r²SCAN+rVV10 predicts that the (10-10) face of Pb<sub>3</sub>Sc<sub>5</sub> (P6<sub>3</sub>/mcm, No. 193) has a surface energy of 1.4 J/m².
DFT (r2SCAN) predicts that the (21-30) face of AlInO<sub>3</sub> (P6<sub>3</sub>/mmc, No. 194) has a surface energy of 1.4 J/m².
DFT (r2SCAN) predicts that the (100) face of NScZr<sub>4</sub> (C2/c, No. 15) has a surface energy of 1.6 J/m².
r²SCAN+rVV10 gives the (10-2) face of ClSeTi (P2<sub>1</sub>/m, No. 11) a surface energy of 0.2 J/m².
DFT (r2SCAN) predicts that the (210) face of GaRhTa (Pnma, No. 62) has a surface energy of 1.8 J/m².
DFT (PBEsol) predicts that the (10-11) surface of La6Ir2Cu (P-31m) has a surface energy of 0.8 J/m².
DFT (r2SCAN) predicts that the (110) face of Cu<sub>3</sub>SbTe<sub>4</sub> (I-42m, No. 121) has a surface energy of 0.3 J/m².
r²SCAN+rVV10 gives the (011) surface of Au(NO2)(NO3)4 (P21/c) a surface energy of 0.3 J/m².
DFT (PBEsol) predicts that the (310) face of A15 Nb<sub>3</sub>Pt (Pm-3n, No. 223) has a surface energy of 2.8 J/m².
DFT (r2SCAN) gives the (10-10) face of GeHf<sub>3</sub>N<sub>2</sub> (P6<sub>3</sub>/mmc, No. 194) a surface energy of 1.7 J/m².
As measured, CaCO3 (R-3c) has a surface energy of 0.23 J/m² (experimental). r²SCAN+rVV10 gives the (210) face of aragonite calcium carbonate (Pnma, No. 62) a surface energy of 0.7 J/m².
DFT (r2SCAN) gives the (10-2) face of GdO<sub>9</sub>Ta<sub>3</sub> (P2<sub>1</sub>/m, No. 11) a surface energy of 0.9 J/m².